Calculated properties

Crystal; Symmetry; System; Theory; Work function [eV]
Cr₂Fe₅ intermetallic; I4/mmm, tetragonal; (001) face, 9.6 Å film; v2-sregTM; 4.01
CaNi₄Sn₆ intermetallic; I4̄2m, tetragonal; (001) face, 9.4 Å film; optB88-vdW; 4.36